Within DD-PBE0 on HSE06 geometries, La on Hf's site next to P on Si's site in HfSiO4 in I41/amd (charge +1, spin 1/2, about C2v symmetry, nucleus: Si with 4 O at 1.61 to 1.62 Å, 1.62 Å from the atom with the most spin) is found to have a net spin within the atom's Voronoi cell of -0.012 electrons.

Within r2SCAN-D4/SMD//B3LYP-D4, Si-O bond breaking by F⁻(aq) in SiO2 modeled as a Si(OSiH3)F2-OSiH3 cluster (2 further explicit waters, etchant at 1 mol/L, associative path) (remark: this method missed its lab check) is found to have a Gibbs free energy of the product complex relative to the separated reactants at 25 °C of -19.9 kJ/mol.

An O atom (bonded to 4 In; 2.72 Å from the defect) at interstitial H (charge -1; as a hydroxyl; nearest metals Zn at 2.2 Å, In at 2.4 Å, In at 2.6 Å, Zn at 2.7 Å and Zn at 2.8 Å) in amorphous In-Ga-Zn oxide (In:Ga:Zn = 2:1:3) was studied in r²SCAN (remark: such values missed their lab check; a learned potential made the glass; it may ionize in a larger cell; metals trap two of the electrons, and in HSE06 such forms are almost never as stable as charge +1), where its nuclear quadrupole coupling constant C_Q of ¹⁷O equals -1.12 MHz and its asymmetry parameter of the nuclear quadrupole interaction equals 0.60.

the half-cell reaction [Sn(C6H4O2)(OH)3(H2O)]⁻ + 2 H⁺ + 2 e⁻ ⇌ [Sn(C6H4O2)(OH)]⁻ + 3 H2O (aqueous) (ligand, in any protonation state: catecholate) was studied in DLPNO-CCSD(T)/CBS//B3LYP-D4 plus ωB97M-V/SMD solvation with no outer waters (remark: the same calculation in ωB97M-V/SMD missed its lab check; the method's mean absolute error on like measurements is 0.29 V), where its standard electrode potential vs SHE equals 0.21 V.

gaseous ZrCp2Me2 (name: bis(cyclopentadienyl)dimethylzirconium) was studied in binary-encounter-Bethe (BEB) theory on G0W0 levels//ωB97X-D3(BJ) (remark: not checked against measurements), where its total electron-impact ionization cross section Q_ion(10 eV) equals 1.14 Å², its total electron-impact ionization cross section Q_ion(12 eV) equals 3.27 Å², its total electron-impact ionization cross section Q_ion(15 eV) equals 7.64 Å², its total electron-impact ionization cross section Q_ion(20 eV) equals 15.6 Å², its total electron-impact ionization cross section Q_ion(30 eV) equals 26.8 Å² and its total electron-impact ionization cross section Q_ion(50 eV) equals 35.3 Å².

cubic rocksalt (B1) ZnO doped with gallium on 8.33% of the cation sites, charge-balanced by vacancies on 4.17% of the cation sites (stress-free, one quasi-random Zn42Ga4O48 cell) was studied in GGA-PBEsol, where its cell parameter a equals 4.256 Å.

A surface F atom (bonded to Ta of the adsorbate; 0.9 Å above the adsorbate-free surface's top heavy atom) beside reacted Ta(NMe2)5 (split into C8H24FN4Ta (with F from the slab, with no bond to the surface) and C2H6N (on Si)) on 2×1-reconstructed Si(100) slab with both atoms of every dimer singly F-terminated (coverage 0.85 per nm²) was studied in r2SCAN+rVV10 (remark: other products may be lower), where its r(F_surf–Ta_ads) equals 1.95 Å.

the aqueous cleavage of the Si-Si bond of SiH(SiH3)2-SiH3 (a cluster model of silicon) by OH⁻ (3 further explicit waters, etchant at 1 mol/L, associative path) was studied in r2SCAN-D4/SMD//B3LYP-D4 (remark: this method missed its lab check; the change with temperature is unreliable), where its lg(k/s⁻¹) per bond from Eyring theory at 80 °C and c(etchant) = 1 mol/L equals 2.7.

The band of the antisymmetric deformation of CH3 bonded to Ru and Si (the lower in wavenumber of 2 such; 2 modes per cell) at the reacting site after the step SiHMe3 → SiMe3* + H* on bare Ru(0001) (1.0 nm² cell) was studied in rev-vdW-DF2 (remark: such values missed their lab check in r2SCAN+rVV10; the product may have lower forms), where its harmonic vibrational frequency (intensity-weighted average) equals 1296 1/cm.

diffusion of the interstitial O in bulk fluorite CoSi2 was studied in GGA-PBEsol (remark: not checked against measurements), where its barrier to migration equals 0.89 eV.

Co at the Σ9 (221)[1-10] symmetric tilt grain boundary in fcc Ir (substituting for Ir, 2.25 solute atoms per nm²) was studied in r2SCAN + Landauer transport (remark: this method missed its lab check on pure metals' clean boundaries; the functionals differ widely on the added resistance; what a magnetic solute adds depends strongly on the functional; may not be converged), where its RA of the spin-up channel alone equals 1.59 fΩ m² and its specific resistance of the spin-down channel equals 1.45 fΩ m².

The (Nb_Hf–Al_Hf) defect complex in monoclinic HfO2 (in its lowest form at each charge) was studied in r²SCAN (remark: not checked against measurements), where its relaxation volume in charge state 0 equals -7.2 Å^3, its slope of the defect formation energy versus biaxial strain in the (001) plane (tensile positive) for charge state 0 equals 243 meV/% and its formation energy change per unit tensile strain under [100] uniaxial stress, defect charge 0 equals 50 meV/%.